- H/Si(001)-(2×1) (fully covered apart from the reacting sites), band of the Sb-H stretch of SbH2 bonded to Ge (2 modes per cell) at the reacting site after the step SbH3(g) → SbH2* + H* (at the two atoms of one dimer (bare Ge and bare Ge)), 2.4 nm² cell: rev-vdW-DF2 (remark: not checked against measurements; the product may have lower forms) IR intensity per cell with the field normal to the surface 10 km/mol
- amorphous SiO₂ surface model (OH coverage = 4.1 nm⁻²), band of the Si-O stretch of OH bonded to Si (mixed with the motion of the slab's own bonds; bend of OH bonded to Si; one mode per cell) at the reacting site after the step O-H* + Si2Cl6 → O-Si(SiCl3)Cl2* + HCl (SiCl3 = trichlorosilyl), 1.5 nm² cell: rev-vdW-DF2 (remark: not checked against measurements; one small patch, and a learned potential made the glass; the product may have lower forms; less sure, as it couples to atoms that were held) IR intensity per cell with the field normal to the surface 0.6 km/mol